| Formula | Space group | Case | Theory | Remark | Result |
|---|---|---|---|---|---|
| Sr2AlAsO6 | Fm-3m | - | DFT-LDA | - | V/N 11 Å³/atom |
| Cs2N3Br | P4/mbm | - | PET-OMat-S (machine-learned potential) | - | V/N 29 Å³/atom |
| Al2Se5 | C2/m | -3% axial strain in the [010] direction | r2SCAN+D3(BJ) | - | V/N 25 Å³/atom |
| MgAgSn | F-43m | - | PET-OMat-S (machine-learned potential) | without LO-TO splitting | maximum zone-center phonon frequency (no LO-TO splitting) 181 1/cm |